{"compound": "SiO₂(101) (α-cristobalite, 4.9 single silanols/nm²)", "system": "reaction O-SiH2(NHtBu)* + HCOOH → O-SiH2(O2CH)* + tBuNH2 (co-reactant's ligand exchange; following O-H* + SiH2(NHtBu)2 → O-SiH2(NHtBu)* + tBuNH2; the grafted Si is bonded to one O of the surface), A_cell = 1.63 nm²", "method": "HSE06-D3(BJ)//r2SCAN+rVV10 with a CCSD(T) cluster correction", "remark": "r2SCAN+rVV10 missed its lab check on barriers; a barrierless path may exist; a higher saddle may lie on the way; a lower path may exist; the saddle covers only a later part of the step", "transition-state energy above the adsorbed reactants [eV]": 0.41, "energy of the activated complex with the isolated reactants taken as zero [eV]": -0.32, "overall ΔE‡ including the desorption step (greatest rise from any state to any that follows it) [eV]": 0.69}
{"compound": "amorphous Ga-Zn oxide (Ga:Zn = 1:2)", "system": "Ga atom (bonded to 4 O at 1.82 to 1.89 Å), defect-free, quenched sample 4", "method": "HSE06 on r2SCAN geometries", "remark": "such values missed their lab check; a learned potential made the glass; the sign means little, as η is near 1", "C_Q(⁷¹Ga) [MHz]": 13.3}
{"compound": "bare Rh(111)", "system": "ordered monolayer of the thiol C11H22S (R-SH → RS* + ½ H2, R = undec-10-enyl), 4.02 molecules per nm², 1 per cell", "method": "optB88-vdW on rev-vdW-DF2 geometries", "remark": "this kind of calculation missed its lab check; such changes were mostly too negative; noisy by about 0.05 eV", "work function shift ΔΦ on coating [eV]": -1.29}
{"compound": "bare molybdenum (110) substrate", "system": "band of the C-H stretch of CH2 bonded to C and two Mo (the lower in wavenumber of 2 such; one mode per cell) at the reacting site after the step Et* → CH2=CH2* + H* (earlier: Et is adsorbed alone), 1.1 nm² per periodic cell", "method": "r2SCAN+rVV10", "remark": "such values missed their lab check in r2SCAN+rVV10; the product may have lower forms", "ω_harm [cm-1]": 2675, "anharmonic vibrational frequency in the Morse approximation [cm-1]": 2541, "harmonic wavenumber after deuteration (H → D) [cm-1]": 1957}
{"compound": "stibnite Sb2S3", "space_group": "Pnma", "system": "interstitial Ni", "method": "r2SCAN+rVV10", "remark": "this charge state isn't settled", "QTAIM charge of the Ni atom with the defect in the +3 charge state [e]": 0.70, "QTAIM charge of the Ni atom with the defect in the +1 charge state [e]": 0.43, "QTAIM charge of the Ni atom with the defect in the 0 charge state [e]": 0.26, "QTAIM charge of the Ni atom with the defect in the -2 charge state [e]": 0.05}
{"compound": "Si vacancy with added H near the interface of pseudomorphic Si0.5Ge0.5 on Si(001)", "system": "3.4 Å from interface 1 on the Si side", "method": "HSE06", "remark": "one site in one model; this method missed its lab check", "E(0/-1) − EV, with EV of Si₀.₅Ge₀.₅ [eV]": 0.26}
{"compound": "a-InGaZnO₄ terminated by OH at an areal density of 6.9 nm⁻²", "system": "band of the Ga-O stretch of O bonded to Ga and W (mixed with the W-O stretch of O bonded to Ga and W; one mode per cell) at the reacting site after the step O-H* + O-WF5* → (O)2WF4* + HF (earlier: WF6 binds at O-H and loses F as HF), 1.2 nm² per periodic cell", "method": "rev-vdW-DF2", "remark": "one small patch, and a learned potential made the glass; the product may have lower forms", "mean length of the bonds involved in the stretch [Å]": 1.855}
{"compound": "H₂O₂/F⁻ oxidation of the Si-H bond in the SiGe cluster model SiH(GeH₃)₂-H, in water", "system": "3 more explicit waters, c(etchant) = 1 mol/L, etchant preassembled, oxidation in multiple steps", "method": "PBE0-D3(BJ)/SMD//B3LYP-D4", "remark": "this method missed its lab check", "reactant-complex free energy at 25 °C, referenced to the free reactants [kJ mol⁻¹]": 20.3, "ΔG‡(TS1) relative to separated reactants (Si–O formation + 2 H transfers, 25 °C) [kJ mol⁻¹]": 78.5, "free energy ΔG of the reaction intermediate referenced to infinitely separated reactants (adduct, 25 °C) [kJ mol⁻¹]": 70.4, "relative Gibbs energy of TS2 at 25 °C (forming H-O, breaking Si-H and O-O, transferring H, separated reactants = 0) [kJ mol⁻¹]": 113.2, "Gibbs free energy of the product complex relative to the separated reactants at 25 °C [kJ mol⁻¹]": -386.1}
{"compound": "β-Si3N4(0001) with 6.0 Cl and 6.0 NH per nm²", "system": "etch step (*N)SiCl3 + Cl2(g) → *NCl + SiCl4(g) (Cl2 breaking the last Si-N back bond; once the site has reacted with 2 HCl), 1.50 nm² cell", "method": "r2SCAN+rVV10", "remark": "includes the strain of a crowded layer; so low a frequency is only rough", "lower limit of the transition-state imaginary vibrational frequency [cm-1]": 179}
{"compound": "amorphous In₂O₃", "system": "O atom (bonded to 4 In; 2.78 Å from the defect) at an O vacancy (charge +2; the missing O was bonded to 4 In; nearest metals In at 2.1 Å, In at 2.3 Å, In at 2.6 Å, In at 2.7 Å and In at 3.3 Å)", "method": "LAK on r2SCAN geometries", "remark": "such values missed their lab check; a learned potential made the glass", "nuclear quadrupole coupling constant C_Q of ¹⁷O [MHz]": 2.78}
{"compound": "B diffusion along the coincidence interface of Mo(110) with β-Si3N4(0001)", "system": "matched at 15:2 surface cells, rotated by 19.5°, Si3N4 strained by 3.6% and 1.5%", "method": "RPBE", "remark": "the same calculation in r2SCAN missed its lab check; an idealized interface", "relative stability of substitutional B (energy above the lowest-energy B state there) [eV]": 0.63}
{"compound": "Ni(CH₂CHCH₂)₂ adsorbed on Ni-terminated δ-Ni₂Si(100) (axes b < a < c) precovered with 7.6 H per nm²", "system": "slab cell with a surface area of 1.05 nm²", "method": "rev-vdW-DF2", "q_Bader(ads) [e]": -0.14, "adsorption-induced work function change [eV]": -0.90, "highest unscaled harmonic adsorbate frequency ω_max [cm-1]": 3114}